DFT results

When CH2CHCH2-precovered Ru(0001) (2.9 CH2CHCH2 per nm²) with adsorbed CH3CHOH (surface cell area 1.02 nm²) is calculated with optB88-vdW//rev-vdW-DF2 (remark: the same calculation in rev-vdW-DF2 missed its lab check on clean surfaces), the energy of formation from CH4(g), H2O(g) and H2(g) is 1.42 eV and the change in adsorption energy relative to the clean surface (positive = weaker binding) is 0.17 eV.
We ran r²SCAN on a Ga atom (bonded to 4 O; 3.30 Å from the defect) at interstitial H (charge +1; as a hydroxyl; nearest metals Ga at 2.4 Å, Ga at 2.4 Å, Ga at 2.8 Å, Zn at 2.9 Å and Ga at 3.0 Å) in amorphous In-Ga-Zn oxide (In:Ga:Zn = 1:4:1) (remark: such values missed their lab check; a learned potential made the glass) and found that its ⁷¹Ga QCC (C_Q) is -17.3 MHz and its ηQ is 0.85.
We ran PBEsol on r2SCAN+rVV10 geometries on rutile TiO2 with 3 substitutional B_Ti and 1 interstitial B in 16 formula units (most stable of the configurations tested, unstressed P1 structure, axes as in ideal rutile with a ≤ b) (remark: not checked against measurements; the rutile cell can't hold a distortion that may lower it) and found that its mean Z*aa(O) is -2.61 e, its mean oxygen dynamical effective charge along the b axis is -2.70 e and its mean Born effective charge Z*cc of O is -3.05 e.
When the reaction Al(CH3)2Cl* → Al(CH3)Cl* + CH3* on Al-terminated Al3Ta(110) precovered with 17.2 Al per nm² (1.4 nm² cell) is calculated with rev-vdW-DF2 (remark: this method missed its lab check on clean surfaces' barriers), the forward barrier Ea,fwd, referenced to the adsorbed reactant is 0.35 eV and the transition-state energy relative to the gas-phase reactant is -0.57 eV.